First-principles data

SnGeO4 in Cmmm, #65
functional: DFT-HSE06
calculated smallest direct gap: 2.420 eV

zinc-blende SiGe in F-43m, +1% biaxial strain in the (001) plane, other dimensions held
functional: PBE0
calculated smallest direct gap: 3.130 eV

W2MoO9 in P-3m1, +3.6% biaxial strain in the (0001) plane
functional: DFT (LDA)
remark: doubtful: the gap is so narrow that the bands may be crossed or inverted
calculated smallest direct gap: 0.255 eV

MgCl2 in Pnnm
functional: DFT-HSE06
calculated smallest direct gap: 6.409 eV
expt.: MgCl2 (R-3m): band gap 9.2 eV